Calculated properties

With HSE06 on r²SCAN geometries, we obtain for an O atom (bonded to 2 In and 2 Zn; 3.29 Å from the defect) at interstitial H (charge +1; as a hydroxyl; nearest metals Zn at 2.3 Å, Zn at 2.6 Å, Zn at 2.6 Å, Zn at 2.7 Å and Ga at 2.8 Å) in amorphous InGaZnO4 (remark: such values missed their lab check; a learned potential made the glass) a ¹⁷O NMR quadrupolar coupling parameter C_Q of -3.12 MHz.